Calculated properties

r²SCAN+rVV10 gives MoF$_{6}$* on hexagonal La$_{2}$O$_{3}$(0001) hydroxylated to 10.0 OH per nm² (coverage 0.83 per nm², intact) (remark: one of several forms of this termination; the surface is metastable, as it has a lower form; a bond of the surface opens) a minimum F-La distance between adsorbate F and surface La of 2.55 Å, a minimum Mo-O distance between adsorbate Mo and surface O of 1.75 Å, a d$_{min}$(H···F) for O-H···F hydrogen bonds donated by the surface of 1.76 Å and a largest Δr(Mo–F) upon adsorption of 0.229 Å.